Calculated properties

An Al$_\text{In}$ center (site 3 of 3) in In$_3$GaS$_4$ (space group P3m1, trigonal) (on 1 of 12 sublattice sites) was studied in MACE-MPA-0+D3(BJ) (machine-learned potential), where its ΔE$_{sub}$ equals -0.5 eV.

Within PET-OMat-S+D3(BJ) (machine-learned potential), a Hf$_\text{Zr}$ center (6-fold site) in Zr$_4$Ru$_2$N (space group Fd$\bar{3}$m, cubic) (on 1 of 16 sublattice sites) is found to have a ΔE$_{sub}$ of -0.2 eV.

Within PBE, a Pb$_\text{Sn}$ center in Au$_2$AgSn (space group P$\bar{6}$m2, hexagonal) (on 1 of 8 sublattice sites) (remark: doubtful: it includes the strain energy of another functional's geometry) is found to have a ΔE$_{sub}$ of 0.3 eV.

Within LDA, an In$_\text{Mo}$ center (site 1 of 3) in NbMo$_3$S$_8$ (space group Pmm2, orthorhombic) (on 1 of 6 sublattice sites) (remark: doubtful: it includes the strain energy of another functional's geometry) is found to have a ΔE$_{sub}$ of 5.5 eV.

A Te$_\text{Se}$ center (next to 3 Hf) in Hf$_2$ZrSe$_6$ (space group C2/m, monoclinic) (on 1 of 36 sublattice sites) was studied in PET-OMat-S+D3(BJ) (machine-learned potential), where its ΔE$_{sub}$ equals 0.8 eV.

Within PBE, Al substituting for Zn in LaZnPO (space group P4/nmm) (under -2.4% of biaxial strain in the (001) plane (on the ordered crystal's own axes), 1 in 8) is found to have a ΔE$_{sub}$ of 0.3 eV.

Within PET-OMat-S (machine-learned potential), Sb substituting for Se in In2Fe2CSe (space group P4mm) (1 in 4) is found to have a ΔE$_{sub}$ of 0.5 eV.

Within vdW-DF2, a Zn$_\text{Ga}$ center (site 1 of 3) in Ga$_3$Al$_2$As$_5$ (space group Cm, monoclinic) (on 1 of 9 sublattice sites) (remark: doubtful: it includes the strain energy of another functional's geometry) is found to have a ΔE$_{sub}$ of 0.5 eV.